Calculated properties

## OH-terminated m-HfO₂(001) (7.6 bridging OH nm⁻²), surface Hf atom (bonded to 6 O, and to Cl of the adsorbate; 1.2 Å below the adsorbate-free surface's top heavy atom) beside the adsorbed product of the step O-H* + Si2Cl6 → O-Si(SiCl3)Cl2* + HCl (SiCl3 = trichlorosilyl), at a coverage of 0.95/nm²
HSE06 ΔSCF on r2SCAN+rVV10 geometries results
remark: its lab check passed, but had no case like this; its calibration, in a metal, may not carry over; the product may have lower forms; less sure for a transition metal in a compound
E_B(Hf 4f7/2) (adsorbate-free surface E_vac = 0, calibrated to one experimental line): 21.81 eV

## pristine p(2×2)-reconstructed Ge(100) with buckled dimers, Hf atom (in C6H18HfN3; bonded to 2 N and 2 H, and to 2 Ge of the surface) of the adsorbed product of the step Hf(NMe2)3* → Hf(NMe2)2* + NMe2* (earlier: Hf(NMe2)4 dissociates at its bond to NMe2), at a coverage of 0.78/nm²
PBEsol ΔSCF on r2SCAN+rVV10 geometries results
remark: its lab check passed, but had no case like this; its calibration, in a metal, may not carry over; the product may have lower forms; less sure, as electrons probably drifted into a level that the hole pulls down; less sure for a transition metal in a compound
E_B(Hf 4f7/2) (adsorbate-free surface E_vac = 0, calibrated to one experimental line): 20.50 eV

## Ru(0001) surface with a 1/4 ML p(2×2) oxygen adlayer in hcp hollow sites, Hf atom (bonded to 4 N, and to O of the surface) of intact adsorbed Hf(NEt2)4, at a coverage of 0.57/nm²
RPBE ΔSCF on r2SCAN+rVV10 geometries results
remark: its lab check passed, but had no case like this; its calibration, in a metal, may not carry over; less sure for a transition metal in a compound
E_B(Hf 4f7/2) (E_F = 0, calibrated to one experimental line): 15.15 eV

## OH-terminated α-cristobalite SiO₂(101) bearing 4.9 single Si–OH groups per square nanometer, Hf atom (in C8H21HfN2S; bonded to 2 N and S, and to 2 O of the surface) of the adsorbed product of the step O-Hf(NEt2)3* + H2S → O-Hf(NEt2)2(SH)* + HNEt2 (earlier: Hf(NEt2)4 binds at O-H and loses NEt2 as HNEt2), at a coverage of 0.61/nm²
PBEsol ΔSCF on r2SCAN+rVV10 geometries results
remark: its lab check passed, but had no case like this; its calibration, in a metal, may not carry over; the product may have lower forms; less sure for a transition metal in a compound
E_B(Hf 4f7/2) (adsorbate-free surface E_vac = 0, calibrated to one experimental line): 20.67 eV

## hydroxylated monoclinic ZrO2(-111), with 2.3 terminal OH, 2.3 bridging OH and 2.3 H2O per nm², Hf atom (in C9H24HfN3; bonded to 3 N, and to 3 O of the surface) of the adsorbed product of the step O-H* + Hf(NEtMe)4 → O-Hf(NEtMe)3* + HNEtMe, coverage 0.75 per nm²
r2SCAN ΔSCF on r2SCAN+rVV10 geometries results
remark: its lab check passed, but had no case like this; its calibration, in a metal, may not carry over; the product may have lower forms; less sure for a transition metal in a compound
E_B(Hf 4f7/2) (adsorbate-free surface E_vac = 0, calibrated to one experimental line): 20.50 eV

## Cl-terminated Si(100)-(2×1) (one Cl per dimer atom), Hf atom (in C13H17HfO; bonded to O and 10 C, and to Cl of the surface) of reacted Hf(MeCp)2Me(OMe) (split into C13H17ClHfO (with Cl from the slab, with no bond to the surface) and CH3 (on Si)), at a coverage of 0.42/nm²
r2SCAN ΔSCF on r2SCAN+rVV10 geometries results
remark: its lab check passed, but had no case like this; its calibration, in a metal, may not carry over; other products may be lower; less sure for a transition metal in a compound
E_B(Hf 4f7/2) (adsorbate-free surface E_vac = 0, calibrated to one experimental line): 21.00 eV

## fluorinated wurtzite ZnO(10-10) (F coverage 11.9 nm⁻²), Hf atom (bonded to 4 Cl, and to O and F of the surface) of intact adsorbed HfCl4, at a coverage of 0.75/nm²
PBEsol ΔSCF on r2SCAN+rVV10 geometries results
remark: its lab check passed, but had no case like this; the surface is metastable, as it has a lower form; its calibration, in a metal, may not carry over; at best metastable, as a reacted form is lower; a bond of the surface opens; less sure for a transition metal in a compound
E_B(Hf 4f7/2) (adsorbate-free surface E_vac = 0, calibrated to one experimental line): 23.48 eV

## amorphous Al₂O₃ with 7.2 OH groups/nm², Hf atom (bonded to 4 O, and to 3 O of the surface) of intact adsorbed Hf(OEt)4, at a coverage of 0.45/nm²
r2SCAN ΔSCF on r2SCAN+rVV10 geometries results
remark: its lab check passed, but had no case like this; one small patch, and a learned potential made the glass; the surface is metastable, as it has a lower form; its calibration, in a metal, may not carry over; a bond of the surface opens; less sure for a transition metal in a compound
E_B(Hf 4f7/2) (adsorbate-free surface E_vac = 0, calibrated to one experimental line): 20.99 eV